First-principles data

Our DFT code (r2SCAN) run on AlSb grown in a hydrogen ambient (10^−2.5 bar, 525 °C, anion share 0.5) with Zn at a doping level of 10^18.5 cm⁻³ finished: log10 of the hole concentration in cm⁻³ = 18.45, decimal logarithm of the solubility in atoms per cubic centimetre = 19.99, chemical-potential supersaturation = -0.512 eV
VASP (PBEsol with hybrid band edges) run on solid solution of 45 mol% GaP in GaAs, Mg-doped at a level of 10^18.2 cm⁻³, after growth at 1000 °C with anion share 0.5 finished: log10 of the hole concentration in cm⁻³ = 18.12, compensating charge density (log10 of the value in cm⁻³) = 15.34, decimal logarithm of the solubility in atoms per cubic centimetre = 18.81, chemical-potential supersaturation = -0.305 eV
Our DFT code (r2SCAN) run on 4H-SiC:Al ([Al] = 10^18.1 cm⁻³, growth temperature 1350 °C, anion share 1) finished: log10 of the hole concentration in cm⁻³ = 17.52, chemical-potential supersaturation = -0.962 eV
VASP (PBEsol with hybrid band edges) run on solid solution of 30 mol% AlSb in GaSb, Zn-doped at a level of 10^19.38 cm⁻³, grown under hydrogen (10^−1 bar, 400 °C, anion share 1) and thermally annealed at 400 °C finished: log10 of the hole concentration in cm⁻³ = 19.38, acceptor energy level = 0.0175 eV, compensating charge density (log10 of the value in cm⁻³) = 15.09, chemical-potential supersaturation = -0.198 eV
Our DFT code (r2SCAN) run on solid solution of 20 mol% MoS2 in WS2, Nb-doped at a level of 10^20.6 cm⁻³, after growth at 700 °C with anion share 1 finished: log10 of the hole concentration in cm⁻³ = 20.60, chemical-potential supersaturation = 0.137 eV
VASP (PBEsol) run on 4H-SiC:Ga ([Ga] = 10^17 cm⁻³, growth temperature 1425 °C, anion share 0.8) finished: log10 of the hole concentration in cm⁻³ = 16.73, decimal logarithm of the solubility in atoms per cubic centimetre = 18.43, chemical-potential supersaturation = -0.541 eV
VASP (PBEsol with hybrid band edges) run on GaSb, doped with 10^20.45 cm⁻³ Ge, grown at 520 °C with anion share 0 and 10^−3 bar of hydrogen, annealed at 350 °C finished: log10 of the hole concentration in cm⁻³ = 20.22, decimal logarithm of the solubility in atoms per cubic centimetre = 20.27, chemical-potential supersaturation = 0.0443 eV
VASP (PBEsol with hybrid band edges) run on Ga-doped Ge with a doping level of 10^20.25 cm⁻³ and a growth temperature of 600 °C finished: log10 of the hole concentration in cm⁻³ = 20.25
VASP (PBEsol) run on WS2, doped with 10^19 cm⁻³ Nb, grown at 1100 °C with anion share 0.75 finished: log10 of the hole concentration in cm⁻³ = 18.40, decimal logarithm of the solubility in atoms per cubic centimetre = 20.90, chemical-potential supersaturation = -1.13 eV
Our DFT code (r2SCAN) run on solid solution of 10 mol% SnSe in SnS, Li-doped at a level of 10^18.55 cm⁻³, after growth at 400 °C with anion share 0.85 finished: log10 of the hole concentration in cm⁻³ = 19.68
Our DFT code (r2SCAN) run on Si, doped with 10^16 cm⁻³ B, grown at 1200 °C finished: log10 of the hole concentration in cm⁻³ = 16.00, acceptor energy level = 0.0274 eV, chemical-potential supersaturation = -1.42 eV
HSE (25% exact exchange in Si, 33% in Ge) defect energies in mass action run on Ga-doped Si with a doping level of 10^20.1 cm⁻³ and a growth temperature of 1200 °C finished: log10 of the hole concentration in cm⁻³ = 20.10, chemical-potential supersaturation = 0.0230 eV
Our DFT code (r2SCAN) run on solid solution of 30 mol% WS2 in MoS2, Ta-doped at a level of 10^20.7 cm⁻³, grown under hydrogen (10^−4 bar, 800 °C, anion share 0.75) and thermally annealed at 675 °C (remark: hydrogen from H2 or its compound with the anion, whichever gives it the lower chemical potential) finished: log10 of the hole concentration in cm⁻³ = 20.70, acceptor energy level = 0.102 eV, chemical-potential supersaturation = 0.0272 eV
VASP (PBEsol with hybrid band edges) run on diamond (C), doped with 10^19.7 cm⁻³ B and 10^18.5 cm⁻³ N, grown at 1300 °C finished: log10 of the hole concentration in cm⁻³ = 17.60, decimal logarithm of the solubility in atoms per cubic centimetre = 14.80, chemical-potential supersaturation = 0.578 eV
Our DFT code (r2SCAN) run on CuGaO2 grown in a hydrogen ambient (10^−1 bar, 1100 °C, anion share 0.6, Cu share 1) with Mg at a doping level of 10^19.6 cm⁻³ and given a post-growth anneal at 450 °C (remark: hydrogen from H2 or its compound with the anion, whichever gives it the lower chemical potential) finished: log10 of the hole concentration in cm⁻³ = 20.14, acceptor energy level = 0.452 eV
VASP (PBEsol with hybrid band edges) run on Ga-doped (10^20.1 cm⁻³) GeSi with x_Si = 50% and a growth temperature of 900 °C finished: log10 of the hole concentration in cm⁻³ = 20.10, acceptor energy level = 0.0256 eV, chemical-potential supersaturation = -0.0697 eV